Calculated properties

Crystal  Theory  Remark  Calculated band gap of the dielectric [eV]
amorphous Si3N4 on monolayer WS2  dielectric-dependent PBE0  a learned potential made the glass; this method failed its lab check  4.655
amorphous Al0.6B0.4O0.91N0.39/Ge insulator-semiconductor interface  dielectric-dependent PBE0  a learned potential made the glass; this method failed its lab check  6.422
amorphous HfxSi1−xO2 (x = 0.7)/InGaSb2 insulator-semiconductor interface  dielectric-dependent PBE0  a learned potential made the glass; this method failed its lab check  6.901
amorphous Ti0.9Ta0.1O2.05 on 4H-SiC  dielectric-dependent PBE0  a learned potential made the glass  4.653
amorphous Sr0.7Hf0.3O1.3/single-layer MoS2 insulator-semiconductor interface  dielectric-dependent PBE0  a learned potential made the glass; this method failed its lab check  5.322
amorphous Ti0.8Sr0.2O1.8 on 4H-SiC  dielectric-dependent PBE0  a learned potential made the glass  4.986
amorphous Hf0.7Si0.3O2 on Ge  dielectric-dependent PBE0  a learned potential made the glass; this method failed its lab check  6.901
amorphous ZrxSi1−xO2 (x = 0.6)/4H-SiC insulator-semiconductor interface  dielectric-dependent PBE0  a learned potential made the glass  6.726